Within TASK on r2SCAN geometries, SiGe (F-43m) with 6.25% of the Si atoms replaced by P (1.5×10²¹ cm⁻³) (non-SOC calculation, ordered alloy host at its undoped r2SCAN lattice constants, periodic neutral impurity array) (remark: not checked against measurements; the sampled k-points may miss some valleys) is found to have a height of the Fermi level above the conduction band bottom of 0.344 eV.
InGaZnO4 (space group R3m) doped with 1.4×10²¹ cm⁻³ Zr on 11.1% of the Zn sites (Ga/Zn layer-ordered crystal, periodic neutral dopants, pristine r2SCAN cell, no SOC) was studied in TASK on r2SCAN geometries (remark: not checked against measurements), where its Fermi energy measured from the bottom of the conduction band in the dopant-free host with as many added electrons and a uniform neutralizing background equals 1.814 eV.